crystal; symmetry; case; functional; result
Pd3As2 (palladium arsenide); Ibam; (0 1 0) face, 15.4 Å film; PET-MAD-S 1.6 (machine-learned potential); E_surf 0.69 J m⁻²
PtZn7; Fm-3m; Pd substituting for Pt, 25% Pd; GGA-PBEsol; DOS within ~0.4 eV of EF 0.246 states/eV per atom